DFT results

1. a shorted capacitor of tetragonal (P4mm) PbTiO3 (001) between Cr(001) electrodes, 17 cation planes thick, ending in TiO2, bcc Cr strained to fit the film, abrupt single-domain model: PBEsol with a finer k-mesh on r2SCAN+rVV10 geometries (remark: the same calculation in r2SCAN+rVV10 missed its lab check; carriers spilled into the film in r2SCAN+rVV10, so barriers and fields reflect a pinned band edge, not the interface; includes any change in the interface's bonding) n-type Schottky barrier for P away from the electrode relative to P toward it 0.51 eV
2. Si(100)-2×1 with both atoms of every dimer capped by a single H, reaction Si-H* + Hf(MeCp)2Me(OMe) → Si-Hf(MeCp)2(OMe)* + CH4 (ligand exchange on a hydrogen-ended surface), cell cross-section 1.18 nm² parallel to the surface: r2SCAN+rVV10 d(H–C) at the TS (bond formed) 1.37 Å, d(Hf–Si) at the TS (bond formed) 3.99 Å, TS bond length of the Si–H bond that is cleaved 1.96 Å, TS bond length of the Hf–C bond that is cleaved 2.41 Å, lower bound on the imaginary frequency of the transition state 1062 cm⁻¹
3. amorphous InGaZnO4 of low density (5.53 g/cm³), In atom (bonded to 5 O; 2.94 Å from the defect) at interstitial H (charge -1; as H on metal; nearest metals In at 1.7 Å, Ga at 2.9 Å, In at 2.9 Å, Ga at 3.4 Å and Ga at 3.5 Å): LAK on r2SCAN geometries (remark: such values missed their lab check, which had only other elements; a learned potential made the glass; usually not the lowest form at this charge; includes a lasting rearrangement of the glass) nuclear quadrupole interaction constant C_Q(¹¹⁵In) -190 MHz
4. single gas-phase pair of neutral Te and Ba atoms, state: lowest found, energy reference: free atoms: scalar-relativistic r2SCAN (remark: not checked against measurements) V(r = 1.4 Å) 78.68 eV, V(r = 1.5 Å) 55.59 eV, V(r = 1.6 Å) 39.05 eV, V(r = 1.8 Å) 18.75 eV, V(r = 2 Å) 7.628 eV, V(r = 2.2 Å) 1.374 eV